[DFT-PBEsol] CdI3 in C2, neutral Ar interstitial, 32-atom cell, Cd-rich: formation energy = 0.45 eV
[DFT (LDA)] K₃BiO₄ (potassium bismuth oxide) in P-1, neutral oxygen vacancy defect (Vac_{O}) (site 1 of 4), 32-atom cell, from the pure elements (remark: doubtful: it includes the strain energy of another functional's geometry): formation energy = 1.58 eV